tetragonal Sr2Eu2P2O (I4/mmm, #139) | r2SCAN+rVV10 | unsigned quadrupole coupling constant (QCC) of Eu 610 MHz | highest Eu NQR frequency 183 MHz | phosphorus electric field gradient (Vzz) -2.43 ×10²¹ V/m² | P quadrupolar asymmetry parameter ηQ 0.00 | oxygen electric field gradient (Vzz) 4.24 ×10²¹ V/m² | O quadrupolar asymmetry parameter ηQ 0.00